We ran r2SCAN ΔSCF on r2SCAN+rVV10 geometries on a C atom (bonded to 3 H and B; C-B 1.62 Å) of intact adsorbed BMe3 on bare α-Al2O3(0001) (coverage 0.73 per nm²) (remark: not checked against measurements) and found that its core-level C 1s binding-energy shift (relative to C bonded to 3 H and B in gaseous BMe3) is -1.39 eV, its initial-state part of the C 1s shift (relative to C bonded to 3 H and B in gaseous BMe3) is -0.17 eV and its final-state (screening) part of the C 1s shift (relative to C bonded to 3 H and B in gaseous BMe3) is -1.22 eV.

We ran r2SCAN ΔSCF on r2SCAN+rVV10 geometries on a surface Cu atom (bonded to 9 Cu, and to 2 C of the adsorbate; 0.1 Å above the adsorbate-free surface's top heavy atom; one of 2 alike) beside intact adsorbed 3-hexyne on uncovered (111) face of copper (coverage 0.67 per nm²) (remark: its lab check passed, but had no case like this) and found that its core-level Cu 2p3/2 binding energy (from the Fermi level, calibrated to one measured line) is 932.81 eV, its core-level Cu 2p3/2 binding-energy shift (relative to the substrate's own line) is 0.01 eV, its initial-state part of the Cu 2p3/2 shift (relative to the substrate's own line) is 0.14 eV and its final-state (screening) part of the Cu 2p3/2 shift (relative to the substrate's own line) is -0.13 eV.

When a near-interface V_P at the Al₂O₃/InP(001) interface, In-terminated (2.0 Å into the InP from interface 1, the upper cation-terminated (001) face of InP against Al2O3, at a site bonded to 4 In) is calculated with HSE06 hybrid DFT (remark: one site in one model; one charge is only metastable; includes a wider rearrangement of the stack; this method missed its lab check), the transition level above valence band of amorphous Al2O3 (+2/+1) is 1.13 eV and the transition level below conduction band of amorphous Al2O3 (+2/+1) is 4.31 eV.

When an O atom (bonded to 3 Ga at 1.80 to 1.91 Å) in amorphous In-Ga-O with In:Ga = 1:5 (defect-free, quenched sample 5) is calculated with r2SCAN meta-GGA (remark: such values missed their lab check; a learned potential made the glass), the quadrupole coupling C_Q of ¹⁷O is 4.55 MHz and the field-gradient asymmetry η is 0.70.